{"formula": "D0c Pt3Al", "case": "Ge-on-Pt substitution (Ge_Pt) (site 1 of 2), 16.7% Ge", "xc": "LDA", "average DOS within approximately ±0.4 eV of the Fermi level [states/eV per atom]": 0.422}
{"formula": "TiSi2", "sg": "C2/c", "case": "Nb substituting for Ti, 1 in 10", "xc": "HSE06", "average DOS within approximately ±0.4 eV of the Fermi level [states/eV per atom]": 0.230}
{"formula": "Ba3AlSn2O9", "sg": "P-3m1", "case": "neutral missing Sn atom (V_Sn), 30-atom cell", "xc": "r²SCAN+SOC", "average DOS within approximately ±0.4 eV of the Fermi level [states/eV per atom]": 0.819}
{"formula": "L1₂-ordered Pt3Ag", "case": "Mg-on-Pt substitution (Mg_Pt), 1 in 24", "xc": "optB88-vdW", "average DOS within approximately ±0.4 eV of the Fermi level [states/eV per atom]": 0.856}